First-principles data

According to DD-PBE0 on HSE06 geometries, the vacancy–Ge complex (VGa–GeGa) in hexagonal GaN (charge +1, spin 3/2, about C1 symmetry, nucleus: Ga with 4 N at 1.92 to 1.97 Å, 5.18 Å from the atom with the most spin) (remark: the ground state is unsure) has a ⁶⁹Ga quadrupolar coupling constant CQ of -9.72 MHz and a net unpaired spin inside the atomic Voronoi polyhedron of -0.004 electrons.